First-principles data

compound & space group & system & theory & remark & mass-weighted displacement ΔQ between the charge states (-2/-3) [amu^½ Å] & largest displacement of an atom between the charge states (-2/-3) [Å] \\
\hline
monoclinic HfO2 & P21/c & Li on Hf's site, net spin 1 μB at charge -2 and 0 μB at charge -3 & r2SCAN meta-GGA & one charge is never the lowest (negative U) & 2.69 & 0.20 \\